DFT results

With optB88-vdW//rev-vdW-DF2, we obtain for the reaction Al(CH3)3I* + TaI4* → Al(CH3)2I* + Ta(CH3)I4* on Al-terminated Al3Ta(110) (remark: this method puts whole depositions too far uphill) a surface reaction energy ΔE, each adsorbate in its own cell of 0.54 eV.
Calculations on Cl atom adsorption on the (100) surface of copper in Fm-3m, no. 225 (on unreconstructed stepped (9 -1 1) with 11.4 Å terraces and step edges parallel to [011], one Cl every 7.6 Å along the step direction) with PBEsol (remark: not checked against measurements) yield a step-edge binding energy E_b (most favourable terrace site to most favourable step site, positive for attraction to the step) of 0.12 eV, a ΔE_step per unit step length (Cl, terrace → step) of -16 meV/Å, a base-10 logarithm of the occupation of the most favourable step site relative to the most favourable terrace site (dilute Boltzmann approximation, 25 °C) of 2.0, a base-10 logarithm of the occupation of the most favourable step site relative to the most favourable terrace site (dilute Boltzmann approximation, 200 °C) of 1.3 and a base-10 logarithm of the occupation of the most favourable step site relative to the most favourable terrace site (dilute Boltzmann approximation, 400 °C) of 0.9.
With ωB97M-V//ωB97X-D3(BJ), we obtain for dissociative electron attachment to gas-phase CFCl2 yielding CCl2⁻ + F (remark: not checked against measurements) a minimum energy thermochemically required for the reaction at 0 K of 2.62 eV.
With r²SCAN+rVV10, we obtain for a gain peak (mostly the Si-H stretch of SiH bonded to three C; the higher in wavenumber of 2 such) in the infrared difference spectrum (after less before, reacting groups only, field normal to the surface, 20 cm-1 line width) of the step SiH4(g) → SiH3* + H* (at two bonded surface atoms (bare Si and bare C)) on 4H-SiC(11-20) slab with H atoms on the remaining surface sites (cell area 1.1 nm²) (remark: the product may have lower forms) a harmonic frequency ω of 2226 cm-1.
Calculations on the aqueous oxidation of the Ge-Ge bond of GeH2(GeH3)-GeH3 (a cluster model of germanium) by peracetic acid with HF (3 additional explicit water molecules, 1 M preassociated etchant, single-step oxidation) with ωB97M-V/SMD//B3LYP-D4 (remark: this method missed its lab check) yield a free energy of the pre-reaction complex with respect to the isolated reactants at 25 °C of 27.3 kJ mol⁻¹ and a Gibbs energy ΔG of the post-reactive complex relative to the reactants at infinite separation (25 °C) of -346.4 kJ mol⁻¹.
Calculations on the Cr(CO)4⁺ + CO + 2e⁻ channel in electron ionization of gas-phase Cr(CO)5 with PBE0-D3(BJ)//ωB97X-D3(BJ) (remark: a ground state's spin is unsure) yield a minimum energy thermochemically required for the reaction at 0 K of 8.68 eV.
With r²SCAN-D4/SMD//B3LYP-D4, we obtain for the aqueous cleavage of the Si-N bond of Si(NH2)3-NHSi(NH2)3 (a cluster model of silicon nitride) by HF with H3O⁺ (3 further explicit waters, etchant at 1 mol/L, its parts already together, associative path) (remark: this method missed its lab check) a Gibbs energy of the seventh transition state relative to the separated reactants (H transfer, 25 °C) of -131.2 kJ/mol, a G(Int7, adduct) − G(separated reactants) at 25 °C of -134.4 kJ mol⁻¹, a Gibbs energy of the eighth transition state relative to the separated reactants (Si-N breaks, 25 °C) of -118.8 kJ/mol and a Gibbs energy ΔG of the post-reactive complex relative to the reactants at infinite separation (25 °C) of -174.3 kJ mol⁻¹.
Calculations on the gas-phase dissociation CH3CO → CMe + O (parent molecule: acetyl radical) with ωB97M-V//ωB97X-D3(BJ) (remark: not checked against measurements) yield a bond cleavage energy at 0 K of 7.79 eV.
With optB88-vdW//r²SCAN+rVV10, we obtain for the reaction [C5H7O2]* + Ti(NMe2)4 → NMe2* + [C5H7O2]Ti(NMe2)3 (Ti(NMe2)4 = tetrakis(dimethylamido)titanium) at a full inhibitor layer of acetylacetone (enol) (bound by Hacac + NH2* → C5H7O2* + NH3; 3.4 per nm²) on a-Si3N4 with an areal density of 4.3 per nm² for NH2 and 4.3 per nm² for NH (1.16 nm² supercell) (remark: not checked against measurements; from a constrained structure, not a true saddle; its edge-sharing tetrahedra may be unusually reactive; one patch of a glass that a learned potential made; the slab has a lower form) a transition-state energy relative to the separated reactants of 4.46 eV and an activation barrier from the adsorbed state of 5.44 eV.
Calculations on Ru/Si-terminated CsCl-type RuSi(110) with one Ru atom replaced by Hf at a depth of 2.2 Å with RPBE on rescaled rev-vdW-DF2 geometries (remark: the same calculation in rev-vdW-DF2 missed its lab check on pure metals) yield a formation energy of substitutional Hf on the Ru site (referenced to the elemental solids) of 0.95 eV and a segregation energy ΔE_seg referenced to a like site 4.2 Å beneath the surface (negative values favour this site) of -0.72 eV.
Calculations on zinc blende GaN with Sc on 25% of the cation sites (stress-free, one quasi-random Ga36Sc12N48 cell) with HSE06 on r²SCAN+rVV10 geometries (remark: not checked against measurements) yield an energy difference from the wurtzite phase, E − E_wurtzite of 56.6 meV per formula unit.
With r²SCAN+rVV10, we obtain for the reaction EtSH → C2H5S* + H* (by C-H scission; EtSH = ethanethiol) on bare W(110) (1.13 nm² cell) (remark: this method missed its lab check on barriers) an activation barrier from the adsorbed state of 0.66 eV and a transition-state energy relative to the separated reactants of -1.36 eV.
Calculations on F interstitial in amorphous In-Ga-Zn-O (In:Ga:Zn = 1:3:6) (site of a twofold-coordinated fluoride anion at charge -1, F–Ga and F–Zn distances of 1.99 and 2.18 Å respectively, Fermi energy at the conduction band edge, with respect to ½F2) with HISS (remark: a learned potential made the glass; not checked against measurements; one site in one model) yield a defect formation energy, q = -1 of -4.12 eV.
Calculations on C_i near the SiO2/4H-SiC interface, polar (0001) and (000-1) faces (SiO2/4H-SiC interface #2 (C-face, (000-1)), 4.5 Å on the amorphous SiO2 side, neighbours 1 O + 1 Si for q = +2 and 1 O + 2 Si for q = -2) with HSE06 (remark: one site in one model) yield a total spin moment in charge state -2 of 0.00 μ_B, a nearest-neighbor distance of the C atom, to O, charge state -2 of 1.216 Å and a q_IAO(C), charge state -2 of -0.20 e.
With RPBE//rev-vdW-DF2, we obtain for SiCl2SiCl3 adsorbed on Si-terminated tetragonal MoSi2(112) precovered with 9.7 O per nm² (1.24 nm² cell) (remark: the same calculation in rev-vdW-DF2 missed its lab check on clean surfaces; the surface itself rearranges; the layer rearranges into a lower form than its reference; the layer has a lower arrangement that the search missed; the search may have missed a lower arrangement of the layer; may include a further rebuilding of the surface) an E_f [HCl(g)/SiH4(g)/H2(g) reference] of -3.39 eV and an adsorption energy relative to that on the clean surface (positive = destabilized) of 0.38 eV.
With r2SCAN, we obtain for K at an interstitial site (K_{i}) in sapphire (aluminium oxide) a shortest K–O bond length, q = +1 of 2.17 Å and a shortest K–O bond length, q = 0 of 2.22 Å.